Simulation summary

r2SCAN+rVV10 gives TlHIBr in R3m, no. 160 a principal EFG component Vzz at the I site of 19.4 ×10²¹ V/m², an asymmetry parameter of the electric field gradient at I of 0.00, a magnitude of the I quadrupole coupling constant of 323 MHz, a highest I NQR frequency of 97.0 MHz, a principal EFG component Vzz at the Br site of 45.2 ×10²¹ V/m² and an asymmetry parameter of the electric field gradient at Br of 0.00.